Computed values

- Ge [P63/mmc], hexagonal-diamond structure, in tension along [10-10], other stresses relaxed: PBEsol (remark: not checked against measurements) engineering tensile strain at peak stress 18.8 %
- RhAl [Pm-3m], in tension along [100], other stresses relaxed: RPBE (remark: not checked against measurements; in r2SCAN an instability sets in before the peak) engineering tensile strain at peak stress 55 %